Computed values

When monoclinic (P21/c) ZrO2 with Co on 3.12% of the cation sites and compensating vacancies on 1.56% of the O sites (stress-free, one quasi-random Zr31CoO63 cell) is calculated with r2SCAN (remark: not checked against measurements), the mean optical dielectric constant is 4.84.
When gallium-doped tetragonal Hf<sub>0.5</sub>Zr<sub>0.5</sub>O<sub>2</sub> (space group P42/nmc) with Ga on 6.25% of its cation sites and compensating vacancies on 1.56% of its O sites (in-plane lattice fixed to the polar phase's (111) plane at +3% biaxial strain, most stable orientation of this phase, one Hf<sub>15</sub>Zr<sub>15</sub>Ga<sub>2</sub>O<sub>63</sub> special quasirandom structure) is calculated with r2SCAN (remark: not checked against measurements; the tetragonal cell is distorted, and is tetragonal only on average), the mean optical dielectric constant is 4.75.
We ran PBEsol on Al,Nb-codoped polar orthorhombic HfO<sub>2</sub> (Pca2₁) with 12.5% Al and 12.5% Nb on the cation sites (0 GPa, Hf<sub>24</sub>Al<sub>4</sub>Nb<sub>4</sub>O<sub>64</sub> quasirandom supercell, single configuration) (remark: not checked against measurements) and found that its mean optical dielectric constant is 5.19.
When m-phase HfO<sub>2</sub> (P21/c) containing scandium at 3.12% and tantalum at 3.12% of all cations (0 GPa, Hf<sub>30</sub>ScTaO<sub>64</sub> quasirandom supercell, single configuration) is calculated with PBEsol (remark: not checked against measurements), the mean optical dielectric constant is 4.99.
When praseodymium-doped HfO<sub>2</sub>, monoclinic P21/c polymorph, 12.5% cation-site substitution, 3.12% of O sites vacant as compensation (0 GPa, Hf<sub>28</sub>Pr<sub>4</sub>O<sub>62</sub> quasirandom supercell, single configuration) is calculated with PBEsol (remark: not checked against measurements), the mean optical dielectric constant is 4.87.
We ran LDA on monoclinic (P21/c) Hf0.5Zr0.5O2 with La on 12.5% of the cation sites, Ce on 6.25% of the cation sites and compensating vacancies on 3.12% of the O sites (stress-free, one quasi-random Hf13Zr13La4Ce2O62 cell) (remark: not checked against measurements) and found that its mean optical dielectric constant is 5.21.
We ran LDA on tetragonal (P42/nmc) ZrO2 with Y on 12.5% of the cation sites, Ge on 6.25% of the cation sites and compensating vacancies on 3.12% of the O sites (stress-free, one quasi-random Zr26Y4Ge2O62 cell) (remark: not checked against measurements) and found that its mean optical dielectric constant is 5.31.
We ran LDA on Gd,Nb-codoped polar orthorhombic ZrO<sub>2</sub> (Pca2₁) with 3.12% Gd and 3.12% Nb on the cation sites (0 GPa, Zr<sub>30</sub>GdNbO<sub>64</sub> quasirandom supercell, single configuration) (remark: not checked against measurements) and found that its mean optical dielectric constant is 5.53.
When HfO<sub>2</sub> (polar orthorhombic, Pca2_1) co-doped with La on 6.25% and Ce on 3.12% of cation sites, with charge-compensating vacancies on 1.56% of the O sublattice (0 GPa, Hf<sub>29</sub>La<sub>2</sub>CeO<sub>63</sub> quasirandom supercell, single configuration) is calculated with PBEsol (remark: not checked against measurements), the mean optical dielectric constant is 5.20.
When Lu,Ta-codoped polar orthorhombic HfO<sub>2</sub> (Pca2₁) with 3.12% Lu and 3.12% Ta on the cation sites (0 GPa, Hf<sub>30</sub>LuTaO<sub>64</sub> quasirandom supercell, single configuration) is calculated with PBEsol (remark: not checked against measurements), the mean optical dielectric constant is 5.16.
When the polar Pca2₁ phase of HfO<sub>2</sub> with 6.25 cat.% Yb and compensating vacancies on 1.56% of O sites (0 GPa, Hf<sub>30</sub>Yb<sub>2</sub>O<sub>63</sub> quasirandom supercell, single configuration) is calculated with LDA (remark: not checked against measurements), the mean optical dielectric constant is 5.09.
We ran r²SCAN+rVV10 on tetragonal P42/nmc ZrO<sub>2</sub> co-doped with Ta on 6.25% of cation sites and N on 3.12% of anion sites (0 GPa, Zr<sub>30</sub>Ta<sub>2</sub>O<sub>62</sub>N<sub>2</sub> quasirandom supercell, single configuration) (remark: not checked against measurements) and found that its mean optical dielectric constant is 5.22.
We ran HSE06 on the polar Pca2₁ phase of HfO<sub>2</sub> with 9.38 cat.% Ni and compensating vacancies on 4.69% of O sites (0 GPa, Hf<sub>29</sub>Ni<sub>3</sub>O<sub>61</sub> quasirandom supercell, single configuration) (remark: not checked against measurements) and found that its mean optical dielectric constant is 4.34.
When monoclinic (P21/c) ZrO2 with Sc on 3.12% of the cation sites and V on 3.12% of the cation sites (stress-free, one quasi-random Zr30ScVO64 cell) is calculated with PBEsol (remark: not checked against measurements), the mean optical dielectric constant is 5.42.
We ran HSE06 on thulium-doped ZrO<sub>2</sub>, monoclinic P21/c polymorph, 12.5% cation-site substitution, 3.12% of O sites vacant as compensation (0 GPa, Zr<sub>28</sub>Tm<sub>4</sub>O<sub>62</sub> quasirandom supercell, single configuration) (remark: not checked against measurements) and found that its mean optical dielectric constant is 4.34.
We ran r²SCAN+rVV10 on monoclinic Hf<sub>0.5</sub>Zr<sub>0.5</sub>O<sub>2</sub>, space group P21/c, with Ti substituted on 3.12% of the cation sublattice (0 GPa, Zr<sub>16</sub>Hf<sub>15</sub>TiO<sub>64</sub> quasirandom supercell, single configuration) (remark: not checked against measurements) and found that its mean optical dielectric constant is 4.80.
When ZrO<sub>2</sub>, tetragonal, S.G. P42/nmc, 3.12% of cation sites occupied by C (0 GPa, Zr<sub>31</sub>CO<sub>64</sub> quasirandom supercell, single configuration) is calculated with r2SCAN (remark: not checked against measurements; the tetragonal cell is distorted, and is tetragonal only on average; the cell is held, and may deform if free), the mean optical dielectric constant is 5.00.
When monoclinic HfO<sub>2</sub> of space group P21/c doped with Al (12.5% of cation sites) and Ge (6.25% of cation sites), compensated by vacancies on 3.12% of O sites (0 GPa, Hf<sub>26</sub>Al<sub>4</sub>Ge<sub>2</sub>O<sub>62</sub> quasirandom supercell, single configuration) is calculated with LDA (remark: not checked against measurements), the mean optical dielectric constant is 4.72.
We ran r2SCAN on tetragonal (P42/nmc) HfO2 with Si on 6.25% of the cation sites and Ce on 6.25% of the cation sites (stress-free, one quasi-random Hf28Si2Ce2O64 cell) (remark: not checked against measurements; the tetragonal cell is distorted, and is tetragonal only on average; the cell is held, and may deform if free) and found that its mean optical dielectric constant is 4.75.
When m-phase ZrO<sub>2</sub> (P21/c) containing yttrium at 3.12% and niobium at 3.12% of all cations (0 GPa, Zr<sub>30</sub>YNbO<sub>64</sub> quasirandom supercell, single configuration) is calculated with HSE06 (remark: not checked against measurements), the mean optical dielectric constant is 4.53.
We ran r2SCAN on HfO<sub>2</sub> (polar orthorhombic, Pca2_1) with Si on 6.25% of cation sites, dopants filling adjacent cation planes in turn, the planes perpendicular to the orthorhombic c axis of the polar phase (Hf<sub>30</sub>Si<sub>2</sub>O<sub>64</sub> cell at its equilibrium lattice parameters) (remark: not checked against measurements) and found that its mean optical dielectric constant is 4.59.
When tetragonal P42/nmc ZrO<sub>2</sub> with Ca and Ta substituting 3.12% and 6.25% of the cations, respectively (0 GPa, Zr<sub>29</sub>Ta<sub>2</sub>CaO<sub>64</sub> quasirandom supercell, single configuration) is calculated with HSE06 (remark: not checked against measurements), the mean optical dielectric constant is 4.71.
When m-phase HfO<sub>2</sub> (P21/c) containing indium at 3.12% and tantalum at 3.12% of all cations (0 GPa, Hf<sub>30</sub>InTaO<sub>64</sub> quasirandom supercell, single configuration) is calculated with r2SCAN (remark: not checked against measurements), the mean optical dielectric constant is 4.57.
We ran LDA on polar orthorhombic (Pca21) HfO2 with Lu on 12.5% of the cation sites and compensating vacancies on 3.12% of the O sites (stress-free, one quasi-random Hf28Lu4O62 cell) (remark: not checked against measurements) and found that its mean optical dielectric constant is 5.02.
We ran r²SCAN+rVV10 on tetragonal (P42/nmc) HfO2 with Gd on 6.25% of the cation sites and compensating vacancies on 1.56% of the O sites (clamped to the polar phase's (001) plane at +1% biaxial strain, in its own lowest orientation, one quasi-random Hf30Gd2O63 cell) (remark: not checked against measurements; the tetragonal cell is distorted, and is tetragonal only on average) and found that its mean optical dielectric constant is 4.49.
We ran r²SCAN+rVV10 on the polar Pca2₁ phase of HfO<sub>2</sub> with 18.8 cat.% Yb and compensating vacancies on 4.69% of O sites (0 GPa, Hf<sub>26</sub>Yb<sub>6</sub>O<sub>61</sub> quasirandom supercell, single configuration) (remark: not checked against measurements; the polar phase is strongly distorted; a more distorted form of the stress-free polar phase is lower) and found that its mean optical dielectric constant is 4.54.
When the polar Pca2₁ phase of HfO<sub>2</sub> with 6.25 cat.% Bi and compensating vacancies on 1.56% of O sites (0 GPa, Hf<sub>30</sub>Bi<sub>2</sub>O<sub>63</sub> quasirandom supercell, single configuration) is calculated with LDA (remark: not checked against measurements), the mean optical dielectric constant is 5.29.
When tetragonal (P42/nmc) ZrO2 with Ce on 12.5% of the cation sites (clamped to the polar phase's (111) plane at +2% biaxial strain, in its own lowest orientation, one quasi-random Zr28Ce4O64 cell) is calculated with r²SCAN+rVV10 (remark: not checked against measurements; the tetragonal cell is distorted, and is tetragonal only on average), the mean optical dielectric constant is 5.29.
We ran r2SCAN on strontium-doped tetragonal ZrO<sub>2</sub> (space group P42/nmc) with Sr on 3.12% of its cation sites and compensating vacancies on 1.56% of its O sites (in-plane lattice fixed to the polar phase's (111) plane at -3% biaxial strain, most stable orientation of this phase, one Zr<sub>31</sub>SrO<sub>63</sub> special quasirandom structure) (remark: not checked against measurements; the tetragonal cell is distorted, and is tetragonal only on average) and found that its mean optical dielectric constant is 4.85.
When barium-doped tetragonal Hf<sub>0.5</sub>Zr<sub>0.5</sub>O<sub>2</sub> (space group P42/nmc) with Ba on 6.25% of its cation sites and compensating vacancies on 3.12% of its O sites (in-plane lattice fixed to the polar phase's (111) plane at -2% biaxial strain, most stable orientation of this phase, one Hf<sub>15</sub>Zr<sub>15</sub>Ba<sub>2</sub>O<sub>62</sub> special quasirandom structure) is calculated with r²SCAN+rVV10 (remark: not checked against measurements; the tetragonal cell is distorted, and is tetragonal only on average), the mean optical dielectric constant is 4.81.
When polar orthorhombic (Pca21) ZrO2 with Ge on 12.5% of the cation sites, with the dopants filling adjacent cation planes in turn, normal to the polar phase's a axis (stress-free, Zr28Ge4O64 cell) is calculated with PBEsol (remark: not checked against measurements), the mean optical dielectric constant is 5.45.
We ran HSE06 on tetragonal (P42/nmc) ZrO<sub>2</sub> doped with La on 6.25% of the cation sites, with compensating vacancies on 1.56% and uncompensated vacancies on 3.12% of the O sites (0 GPa, Zr<sub>30</sub>La<sub>2</sub>O<sub>61</sub> quasirandom supercell, single configuration) (remark: not checked against measurements) and found that its mean optical dielectric constant is 5.03.